A Ga atom occupying a P lattice site in zinc-blende InP (charge 0, spin 1, about C3v symmetry, nucleus: P with 4 In at 2.56 to 2.57 Å, 4.18 Å from the atom with the most spin, mean of 6 alike) was studied in HSE06 (remark: the ground state is unsure; the isotropic part lacks core polarization), where its isotropic component of the phosphorus-31 hyperfine tensor equals 35.3 MHz and its axial hyperfine parameter b of phosphorus-31 (with A∥ = a + 2b) equals 12.3 MHz. Within r2SCAN on HSE06 geometries, a defect pair of a Te atom occupying a P lattice site and interstitial H in zinc-blende GaP in F-43m, #216 (charge +1, spin 1/2, about Cs symmetry, nucleus: P with 4 Ga at 2.36 to 2.37 Å, 2.36 Å from the atom with the most spin, mean of 2 alike) (remark: this charge is never the stable one; the isotropic part lacks core polarization) is found to have an isotropic component of the phosphorus-31 hyperfine tensor of 69.4 MHz and an axial hyperfine parameter b of phosphorus-31 (with A∥ = a + 2b) of 11.1 MHz.